Computed values

compound  space group  case  theory  remark  result
monoclinic Al3N4Y  Cm  B_N defect, an ordered alloy, on the 2a site with 2 Al + 2 Y neighbours at a mean 1.99 Å  HSE  an unsure finite-size correction; the host's gap may be too narrow  transition level above valence band (+5/+4) 0.59 eV; transition level below conduction band (+5/+4) 3.15 eV
substitutional defect Co_Hf in an unsupported 1T-HfS2 sheet one monolayer thick  -  -  dielectric-dependent range-separated hybrid r2SCAN  such values missed their lab check  transition level above valence band (+1/0) 0.65 eV; transition level below conduction band (+1/0) 2.40 eV; transition level relative to the vacuum level (+1/0) -6.84 eV; transition level above valence band (0/-1) 0.99 eV; transition level below conduction band (0/-1) 2.07 eV; transition level relative to the vacuum level (0/-1) -6.51 eV
4H-SiC  P63mc  Tc on Si's site, on the hexagonal site of Si, net spin 1 μB at charge 0 and 0 μB at charge -1  HISS  this method missed its lab check  transition level above valence band (0/-1) 2.75 eV; transition level below conduction band (0/-1) 0.93 eV
wurtzite GaN  P63mc  Ru_Ga defect, net spin 0 μB at charge +1 and 1 μB at charge 0  HISS  this method missed its lab check  transition level above valence band (+1/0) 2.59 eV; transition level below conduction band (+1/0) 1.47 eV
2H-MoS2  P63/mmc  Na_Mo defect  HSE  a lower state may be missing  transition level above valence band (-1/-2) 0.89 eV; transition level below conduction band (-1/-2) 0.55 eV
rutile (O2Ti)  -  Ru_i defect  HSE  a lower state may be missing; less sure for a partly filled d or f shell; an unsure finite-size correction; the host's gap is unsure; this method missed its lab check  transition level above valence band (+6/+5) 0.46 eV; transition level below conduction band (+6/+5) 2.95 eV
single Au atom adsorbed on a free-standing 2H-WS2 monolayer at +4% biaxial strain  -  -  r2SCAN+rVV10  such values missed their lab check  transition level above valence band (+1/0) 0.09 eV; transition level below conduction band (+1/0) 0.93 eV; transition level relative to the vacuum level (+1/0) -5.60 eV
substitutional CN on the Se site in a freestanding 2H-WSe2 monolayer  -  -  HSE  such values missed their lab check  transition level above valence band (+1/0) 0.80 eV; transition level below conduction band (+1/0) 1.28 eV; transition level relative to the vacuum level (+1/0) -4.68 eV; transition level above valence band (0/-1) 1.74 eV; transition level below conduction band (0/-1) 0.33 eV; transition level relative to the vacuum level (0/-1) -3.73 eV